Calculated properties

DFT (PBE) gives HfTiN2 [P-3m1] an atomic volume of 11.1 Å³ per atom.